First-principles data

WCr₁₀ intermetallic [#12], +1% equibiaxial strain in (010)
functional: r2SCAN-L
computed band gap: 0.00 eV

Mn3Pt4Cu [P4/mmm]
functional: MVS
remark: not the ground state
computed band gap: 0.00 eV

CrPt₂In intermetallic [#123], +2.4% equibiaxial strain in (001)
functional: optB88-vdW
computed band gap: 0.00 eV

LaMn2Si2C [P4/mmm], no spin
functional: TM
computed band gap: 0.00 eV

mercury magnesium sulfide (Hg₂Mg₅S₇) [#119]
functional: DD-r2SCANH+SOC
computed band gap: 2.69 eV

Cu2GaMnSe4 [I-42m]
functional: PBEsol
computed band gap: 0.00 eV

Mn4GaAl3 [Pmmm], spins ferromagnetic
functional: r2SCAN+rVV10
computed band gap: 0.00 eV

Cu2CdSiS4 [Pmn21], +0.75% biaxial strain in the (010) plane
functional: PBEsol0
computed band gap: 2.92 eV
lab value: unstrained Cu2CdSiS4 (orthorhombic, Pmn21): band gap = 2.45 eV